{"formula": "HoCoSi₂", "sg": "Cmcm", "xc": "r2SCAN", "mean screening shift of the Co 2p3/2 core level [eV]": -0.05}